{"compound": "the gas-phase dissociation CClBr3 → CClBr2 + Br", "method": "PBE0-D3(BJ)//ωB97X-D3(BJ)", "remark": "not checked against measurements", "bond dissociation energy at 0 K [eV]": 2.15}
{"compound": "FeBr → Fe + Br (gas phase)", "method": "CCSD(T)//ωB97X-D3(BJ)", "remark": "not checked against measurements; includes a large, rough spin-orbit shift; a ground state's spin is unsure", "bond dissociation energy at 0 K [eV]": 2.83}
{"compound": "the gas-phase dissociation SiH3(OPh) → SiH3 + OPh", "method": "ωB97M-V//ωB97X-D3(BJ)", "remark": "not checked against measurements", "bond dissociation energy at 0 K [eV]": 3.95}
{"compound": "gas-phase dissociation AlMe(CF3) → AlMe + CF3", "method": "ωB97M-V//ωB97X-D3(BJ)", "remark": "not checked against measurements", "bond dissociation energy at 0 K [eV]": 1.80}
{"compound": "gas-phase dissociation HfMe(NMe2)2 → HfMe(NMe2) + NMe2", "method": "ωB97M-V//ωB97X-D3(BJ)", "remark": "not checked against measurements; the spin-orbit correction may lower a closed shell slightly too much", "bond dissociation energy at 0 K [eV]": 3.78}
{"compound": "gas-phase dissociation iPr-fmd → CH3CHNCHNCH(CH3)2 + CH3", "system": "parent molecule: the neutral radical of the N,N'-diisopropylformamidinato ligand", "method": "ωB97M-V//ωB97X-D3(BJ)", "remark": "not checked against measurements", "bond dissociation energy at 0 K [eV]": 1.11}
{"compound": "gas-phase dissociation LuMe2 → LuMe + CH3", "method": "PBE0-D3(BJ)//ωB97X-D3(BJ)", "remark": "not checked against measurements", "bond dissociation energy at 0 K [eV]": 2.19}
{"compound": "gas-phase dissociation InH2(OSiMe3) → InH(OSiMe3) + H", "method": "PBE0-D3(BJ)//ωB97X-D3(BJ)", "remark": "not checked against measurements", "bond dissociation energy at 0 K [eV]": 2.79}